Computed values

formula & space group & theory & V/N [Å3/atom] \\
\hline
MoSiC$_2$ & P6$_3$mc & PET-OMat-S (machine-learned potential) & 11.6 \\